Calculated properties

DFT-r2SCAN gives InNi3Ge2 [P6/mmm] an interband ε2 (3 eV) of 8.9 and an interband ε2 (5 eV) of 14.
DFT-r2SCAN predicts that Ti2CP [P63/mmc] has an interband ε2 (3 eV) of 16 and an interband ε2 (5 eV) of 11.
DFT-r2SCAN gives VCrMn [P4mm] an interband ε2 (0.5 eV) of 43, an interband ε2 (0.75 eV) of 28, an interband ε2 (1 eV) of 24, an interband ε2 (1.25 eV) of 25, an interband ε2 (1.5 eV) of 29 and an interband ε2 (2 eV) of 21.
DFT-r2SCAN gives Al2Fe2YB [P4/mmm] an interband ε2 (0.5 eV) of 60, an interband ε2 (0.75 eV) of 47, an interband ε2 (1 eV) of 28, an interband ε2 (1.25 eV) of 21, an interband ε2 (1.5 eV) of 17 and an interband ε2 (2 eV) of 13.
DFT-r2SCAN predicts that Zn2Au3Cu3 [Immm] has an interband ε2 (0.5 eV) of 116, an interband ε2 (0.75 eV) of 85, an interband ε2 (1 eV) of 36, an interband ε2 (1.25 eV) of 17, an interband ε2 (1.5 eV) of 8.7 and an interband ε2 (2 eV) of 4.4.
DFT-r2SCAN predicts that Ga3Ag6Ba2 [P-62m] has an interband ε2 (3 eV) of 6.3 and an interband ε2 (5 eV) of 5.0.
DFT-r2SCAN gives CoMg3La4 [P4/mmm] an interband ε2 (3 eV) of 9.8 and an interband ε2 (5 eV) of 4.2.
DFT-r2SCAN gives Ag3PtY4 [Pmm2] an interband ε2 (0.5 eV) of 70, an interband ε2 (0.75 eV) of 54, an interband ε2 (1 eV) of 39, an interband ε2 (1.25 eV) of 29, an interband ε2 (1.5 eV) of 20 and an interband ε2 (2 eV) of 9.1.
DFT-r2SCAN gives Cu3Pd2La2 [C2/m] an interband ε2 (0.5 eV) of 51, an interband ε2 (0.75 eV) of 47, an interband ε2 (1 eV) of 40, an interband ε2 (1.25 eV) of 28, an interband ε2 (1.5 eV) of 23 and an interband ε2 (2 eV) of 15.
DFT-r2SCAN gives Pd12BaB6 [R-3m] an interband ε2 (0.5 eV) of 63, an interband ε2 (0.75 eV) of 39, an interband ε2 (1 eV) of 35, an interband ε2 (1.25 eV) of 30, an interband ε2 (1.5 eV) of 26 and an interband ε2 (2 eV) of 17.
DFT-r2SCAN predicts that Pd2IrTa [Amm2] has an interband ε2 (3 eV) of 29 and an interband ε2 (5 eV) of 11.
DFT-r2SCAN predicts that MgAgAuGa [F-43m] has an interband ε2 (0.5 eV) of 45, an interband ε2 (0.75 eV) of 30, an interband ε2 (1 eV) of 15, an interband ε2 (1.25 eV) of 8.7, an interband ε2 (1.5 eV) of 12 and an interband ε2 (2 eV) of 29.
DFT-r2SCAN predicts that Ti3Ag3S8 [R-3m] has an interband ε2 (3 eV) of 6.0 and an interband ε2 (5 eV) of 8.6.
DFT-r2SCAN gives Zr3Rh [Cmcm] an interband ε2 (0.5 eV) of 99, an interband ε2 (0.75 eV) of 64, an interband ε2 (1 eV) of 50, an interband ε2 (1.25 eV) of 38, an interband ε2 (1.5 eV) of 35 and an interband ε2 (2 eV) of 26.
DFT-r2SCAN predicts that AuPtMg4La2 [Amm2] has an interband ε2 (3 eV) of 8.1 and an interband ε2 (5 eV) of 5.6.
DFT-r2SCAN predicts that PtRhSrGe2 [I-4m2] has an interband ε2 (3 eV) of 13 and an interband ε2 (5 eV) of 6.1.